- C on Si's site near the interface of SiO2 on Si0.75Ge0.25(001) strained to Si, 1.1 Å into the amorphous SiO2 from interface 1, at a site bonded to 4 O: HSE06 (remark: one site in one model; shallow levels aren't counted) equilibrium defect charge state across the full band gap of Si0.75Ge0.25 0.00 e